1. AuPb3 (I-42m): r2SCAN Fermi-level density of states normalized to its average on the fuller side 0.97, avg. density of states g(E) (fuller side) 0.46 per eV per atom
2. ReW₃ (Pm-3n, cubic): r2SCAN Fermi-level density of states normalized to its average on the fuller side 1.07, avg. density of states g(E) (fuller side) 0.76 per eV per atom
3. Pb₃Sr (Pm-3m, cubic): r2SCAN Fermi-level density of states normalized to its average on the fuller side 0.44, avg. density of states g(E) (fuller side) 0.57 per eV per atom
4. RuSb₃Zr₅ (P6₃/mcm, hexagonal): r2SCAN Fermi-level density of states normalized to its average on the fuller side 1.33, avg. density of states g(E) (fuller side) 0.71 per eV per atom
5. LiMgPtSc (F-43m, cubic): r2SCAN Fermi-level density of states normalized to its average on the fuller side 2.40, avg. density of states g(E) (fuller side) 0.40 per eV per atom
6. CsCl-type LuPd (Pm-3m, cubic): r2SCAN Fermi-level density of states normalized to its average on the fuller side 0.74, avg. density of states g(E) (fuller side) 0.70 per eV per atom
7. AuCu3-type LaPb₃: r2SCAN Fermi-level density of states normalized to its average on the fuller side 1.07, avg. density of states g(E) (fuller side) 0.69 per eV per atom